| Crystal | Symmetry | Method | Lowest Γ-point phonon frequency excluding acoustic modes (imaginary reported as negative) [cm⁻¹] |
|---|---|---|---|
| Cu<sub>2</sub>Al<sub>3</sub> | P-3m1 | LDA | 125.0 |